[ωB97M-V/C-PCM//B3LYP-D4 with no outer waters] reaction [TaO(OH)3(H2O)2] + C2H4O2 ⇌ [Ta(C2H3O2)(OH)4(H2O)] + H2O in aqueous solution, ligand, in any protonation state: acetate (remark: not checked against measurements, and ωB97M-V/SMD's mean absolute error on binding constants is 8.1 log units): log K value for the reaction at 25 °C = 7.0
[ωB97M-V/SMD//B3LYP-D4 with 12 explicit outer waters] solution-phase exchange [SiO(OH)3]⁻ + C3H6O3 ⇄ [Si(C3H4O3)(OH)3]⁻ + H2O (solvent: water), ligand, in any protonation state: L-lactate (remark: not checked against measurements, and ωB97M-V/SMD's mean absolute error on binding constants is 1.8 log units): log K value for the reaction at 25 °C = 6.2, standard Gibbs free energy of reaction at 25 °C = -35.6 kJ/mol